DFT results

Task: estimate the optB88-vdW result for CuAu-type NbIr.
Answer: DOS near EF (about ±0.4 eV) 0.859 states/eV per atom

Task: estimate the LAK result for Zn on the Ti site (Zn_{Ti}) (site 2 of 2) in titanium trialuminide (space group I4/mmm) (dopant: Zn, 25%).
Answer: DOS near EF (about ±0.4 eV) 0.426 states/eV per atom

Q: What does optPBE-vdW give for Si on the Cu site (Si_{Cu}) in distrontium copper trioxide (space group Immm) (site fraction 1/5)?
A: The DOS near EF (about ±0.4 eV) is 0.145 states/eV per atom.

Task: estimate the r²SCAN+SOC result for a neutral vacant Zr site (Va_{Zr}) (site 2 of 5) in HfZr5NbN7 (space group R3m) (supercell of 42 atoms).
Answer: DOS near EF (about ±0.4 eV) 0.295 states/eV per atom

Q: What does optB86b-vdW give for Au on the Ru site (Au_{Ru}) in L12 NbRu3 (site fraction 1/24)?
A: The DOS near EF (about ±0.4 eV) is 1.050 states/eV per atom.

Task: estimate the HSE result for HfTi3CN2 (space group P1).
Answer: DOS near EF (about ±0.4 eV) 0.261 states/eV per atom

Q: What does rMS-RPBEl give for VW5Mo6 (space group Immm)?
A: The DOS near EF (about ±0.4 eV) is 0.485 states/eV per atom.

Q: What does GGA-PBEsol give for a neutral vacant Hf site (Va_{Hf}) (site 1 of 5) in Hf12ZrAl3 (space group P4/mmm) (supercell of 32 atoms)?
A: The DOS near EF (about ±0.4 eV) is 0.976 states/eV per atom.

Task: estimate the r²SCAN result for a neutral Se vacancy (site 4 of 5) in PtSeTe (space group P3m1) (45-atom cell).
Answer: DOS near EF (about ±0.4 eV) 0.348 states/eV per atom

Task: estimate the AM05 result for As on the Si site (As_{Si}) (site 2 of 3) in Sr2Pd3ZnSi4 (space group P-4m2) (dopant: As, 25%).
Answer: DOS near EF (about ±0.4 eV) 0.430 states/eV per atom

Task: estimate the r²SCAN+SOC result for AuCu5Sn3Bi3 (space group P3m1).
Answer: DOS near EF (about ±0.4 eV) 0.373 states/eV per atom

Q: What does HSE give for a neutral Sn vacancy in La6SnSb (space group P4/mmm) (32-atom cell)?
A: The DOS near EF (about ±0.4 eV) is 1.021 states/eV per atom.

Q: What does LDA give for K on the Ba site (K_{Ba}) in Ba2Mg17 (space group R-3m) (site fraction 1/4)?
A: The DOS near EF (about ±0.4 eV) is 0.524 states/eV per atom.

Q: What does GGA-PBEsol give for Ni substituting for Fe in FePd6In (space group P4/mmm) (1 in 4)?
A: The DOS near EF (about ±0.4 eV) is 0.899 states/eV per atom, the spin polarisation near the Fermi level is -16.40 %, the total spin magnetic moment of the cell is 13.46 Bohr magnetons and the max. atomic spin moment ms is 3.288 Bohr magnetons.

Task: estimate the HSE result for a neutral vacant Ta site (Va_{Ta}) in TaW6Mo (space group Cmmm) (supercell of 32 atoms).
Answer: DOS near EF (about ±0.4 eV) 0.361 states/eV per atom

Task: estimate the HSE result for a neutral Sc vacancy (next to 3 Au, 4 Ga and 1 Zn) in Sc4AuZnGa2 (space group R-3m) (32-atom cell).
Answer: DOS near EF (about ±0.4 eV) 0.441 states/eV per atom

Task: estimate the GGA-PBEsol result for In on the Al site (In_{Al}) (5-fold site) in Ca2Au4AgAl3 (space group C222) (site fraction 1/9).
Answer: DOS near EF (about ±0.4 eV) 0.410 states/eV per atom

Task: estimate the r²SCAN result for a neutral C-on-N antisite (site 1 of 5) in Ta5VCN5 (space group P3m1) (48-atom cell).
Answer: DOS near EF (about ±0.4 eV) 0.343 states/eV per atom

Task: estimate the HSE result for CdAuIn (space group F-43m).
Answer: DOS near EF (about ±0.4 eV) 0.291 states/eV per atom

Task: estimate the HSE12s result for TiRh3In2 (space group P4/mmm).
Answer: DOS near EF (about ±0.4 eV) 0.306 states/eV per atom

Q: What does HISS give for TiHfCN (space group P4mm)?
A: The DOS near EF (about ±0.4 eV) is 0.209 states/eV per atom.

Q: What does r²SCAN+SOC give for a neutral Au interstitial (Au_{i}) in NaCl-type indium monoarsenide (supercell of 32 atoms)?
A: The DOS near EF (about ±0.4 eV) is 0.437 states/eV per atom.

Q: What does HSE give for SrPd2In (space group R-3m)?
A: The DOS near EF (about ±0.4 eV) is 0.408 states/eV per atom.

Q: What does rev-vdW-DF2 give for IrRhGa8Al2 (space group I422)?
A: The DOS near EF (about ±0.4 eV) is 0.357 states/eV per atom.